Simulation summary

- W(110) (Im-3m) on an orthorhombic La₃TaO₇(001) substrate: r2SCAN+rVV10 shortest nearest-neighbour distance across the interface 1.92 angstrom
- zircon-type HfSiO₄(100)/Ni(111) interface: r2SCAN+rVV10 with HSE06 band edges n-type barrier height 2.88 eV